r²SCAN gives fluorine interstitial defect in amorphous In-Ga-Zn oxide of metal composition In:Ga:Zn = 2:3:1 (remark: a learned potential made the glass; not checked against measurements; a lower hop is often missed; one hop doesn't show how mobile it is) a σ(Em,min) over sites, F single hop, q = -1 of 0.39 eV.
HSE06 (relaxed in HSE06) gives fluorine interstitial defect in amorphous In-Ga-Zn oxide of metal composition In:Ga:Zn = 3:2:1 (remark: a learned potential made the glass; not checked against measurements; a lower hop is often missed; one hop doesn't show how mobile it is) a σ(Em,min) over sites, F single hop, q = -1 of 0.33 eV.